wurtzite GaN [P63mc], In on Ga's site next to a vacancy of Ga, charge -2, spin 1/2, about Cs symmetry, nucleus: Ga with 4 N at 1.85 to 1.99 Å, 3.84 Å from the atom with the most spin, mean of 2 alike by DD-PBE0 on HSE06 geometries (remark: the isotropic part lacks core polarization) → isotropic ⁶⁹Ga hyperfine coupling a -7.93 MHz, axial ⁶⁹Ga hyperfine coupling b (A∥ = a + 2b) 0.28 MHz